Simulation summary

| crystal | case | theory | remark | energy of mixing from BN and AlN as such sheets [meV/atom] |
|---|---|---|---|---|
| AlB3N4 | 2D slab | PBE+D3 | doubtful: the cell and its end members may not have kept one structure | 262.8 |